First-principles data

When the recoil ejection of H from the surface of silicon (100) (clean p(2×2) asymmetric-dimer starting surface, HCl uptake 1.7 nm⁻²) (H atom 0.51 Å below the topmost atom, with 1 H-Si bond to the surface, recoil along the outward surface normal, 1.18 nm² cell, 0 K) is calculated with r2SCAN molecular dynamics (remark: this method missed its lab check on differences between elements' cohesive energies), the threshold recoil energy is 3.61 eV and the ratio of the threshold recoil energy to the frozen-atom removal energy is 1.03.

We ran r2SCAN molecular dynamics on the recoil ejection of OH from the surface of initially bare monoclinic HfO2(-111), then modified (added HBr: 0.8 per nm²) (kick along the outward normal to the group OH as a whole, which has 2 O-Hf bonds to the surface and whose O lies 1.11 Å below the highest atom, 1.31 nm² cell at 0 K) (remark: not checked against measurements; the threshold for a recoil of one of its atoms alone could be quite different) and found that its threshold recoil energy is 7.30 eV and its ratio of the threshold recoil energy to the frozen-atom removal energy is 1.13.

We ran r2SCAN molecular dynamics on the recoil ejection of O from the surface of initially bare Al(100), then modified (added O: 3.1 per nm²) (kick along the outward normal to the O atom, which has 3 O-Al bonds to the surface and is outermost, 1.27 nm² cell at 0 K) (remark: this method missed its lab check on differences between elements' cohesive energies) and found that its threshold recoil energy is 9.86 eV and its ratio of the threshold recoil energy to the frozen-atom removal energy is 1.24.